DFT results

- RhPtZn4Si2 (P-6m2): r²SCAN average interband contribution to Im(ε) in the 800–2500 nm range 11